Computed values

Formula; Space group; System; Method; Remark; Substitution energy [eV]
Sn3S4Se2; P-3m1; Ga substituting for Sn (next to 6 S), 1 in 12; PBE+D3(BJ); -; 0.75
Mg17La2; P63/mmc; In substituting for Mg (12-fold site), 1 in 34; PET-OMAD-S (machine-learned potential); -; -0.66
trigonal mercury sulfide; P3₂21; I_S, substituted fraction x = 1/12; PBE+D3; doubtful: it includes the strain energy of another functional's geometry; 0.63
Hf3TiN4; Pm-3m; O substituting for N (next to 4 Hf and 2 Ti), 1 in 16; DFT (PBE); -; -1.38
chalcopyrite copper gallium diselenide; I-42d; Zn_Ga, substituted fraction x = 1/8; PET-OMAD-S (machine-learned potential); -; 0.03
trigonal Ga₂AlP₂As; P3m1; Se_As, substituted fraction x = 1/4; MACE-MPA-0+D3(BJ) (machine-learned potential); -; -0.31
tetragonal cesium superoxide; I4/mmm; S_O, -2% (001) epitaxial strain, dopant fraction 1/16; r2SCAN meta-GGA; -; -0.52
Ti2C; I41/amd; P substituting for C, 1 in 8; DFT (PBEsol); -; 0.70